Calculated properties

Compound  Symmetry  Functional  Remark  Direction-averaged hole mass m_h (harmonic mean) [m0]
Mg4TeS2Se  Pmm2  r2SCAN  doubtful  0.680